Computed values

1. Rb3CaMn2Br9 (space group No. 164): r²SCAN+U+rVV10 shifted to the HSE06 gap direct absorption onset at α = 1 μm⁻¹ 5.02 eV, theoretical optical absorption onset relative to Eg 0.16 eV, direct absorption onset at α = 10 μm⁻¹ 5.10 eV, absorption coefficient at 589 nm from direct transitions 0.00 per μm, limiting efficiency of a 0.5-micrometre-thick solar cell based on the direct absorption spectrum 0.0 %
2. Ni6PtB3 (space group No. 11): r²SCAN width of the energy range where the principal components of Re ε differ in sign 0.00 eV, average interband contribution to Im(ε) in the 800–2500 nm range 47